First-principles data

compound, space group, functional, remark, mixing energy relative to SnSiO4 and SnGeO4 in the P2 structure [meV atom⁻¹]
Sn3Si2GeO12, P2, optB88-vdW, doubtful: it includes the strain energy of another functional's geometry, 4.672